crystal  symmetry  theory  result
K<sub>2</sub>CuMnBr<sub>6</sub>  #87  r²SCAN+U+rVV10 shifted to the HSE06 gap  refractive index at long wavelengths 2.28; electronic permittivity 5.19; refractive index at 589 nm 1.98; birefringence at long wavelengths 0.405; birefringence at 589 nm 0.356; onset of direct absorption at 1 per μm 1.34 eV
Ca<sub>5</sub>SeS<sub>4</sub>  #12  r²SCAN shifted to the HSE06 gap  refractive index at long wavelengths 2.15; electronic permittivity 4.64; refractive index at 589 nm 2.24; birefringence at long wavelengths 0.001; birefringence at 589 nm 0.001; Abbe number 19
MgZn6Mn12O24  P1  r²SCAN+U shifted to the HSE06 gap  refractive index at long wavelengths 2.15; electronic permittivity 4.62; refractive index at 589 nm 2.27; birefringence at long wavelengths 0.236; birefringence at 589 nm 0.278; onset of direct absorption at 1 per μm 2.61 eV
BaVF<sub>4</sub>  #63  r²SCAN+U shifted to the HSE06 gap  refractive index at long wavelengths 1.57; electronic permittivity 2.47; refractive index at 589 nm 1.58; birefringence at long wavelengths 0.023; birefringence at 589 nm 0.024; Abbe number 59